According to rev-vdW-DF2 on r²SCAN+rVV10 geometries, an K adatom on suspended graphene with a double vacancy in which 4 of the edge carbons are substituted by N (remark: not checked against measurements) has a barrier to pass through the sheet from where it lands of 4.03 eV. At the rev-vdW-DF2 on r²SCAN+rVV10 geometries level, single Cd atom on freestanding graphene with a divacancy whose 4 edge carbons each bind a single H (remark: not checked against measurements) shows a barrier to pass through the sheet from where it lands of 4.10 eV. According to RPBE on r²SCAN+rVV10 geometries, 1T-SnS$_{2}$ monolayer, free-standing, with one top-side S point vacancy and one Y atom (remark: not checked against measurements; a trap on the path costs more to leave; from below, a trap on the path costs more to leave) has a barrier to pass through the sheet from where it lands (from above) of 0.27 eV and a barrier to pass through the sheet from where it lands (from below) of 0.84 eV. According to RPBE on r²SCAN+rVV10 geometries, lone rhenium adatom on suspended monolayer 1H-MoS$_{2}$ with one oxygen dopant replacing an S atom of the upper face (remark: not checked against measurements; a trap on the path costs more to leave; from below, a trap on the path costs more to leave) has a barrier to pass through the sheet from where it lands (from above) of 1.75 eV and a barrier to pass through the sheet from where it lands (from below) of 1.75 eV.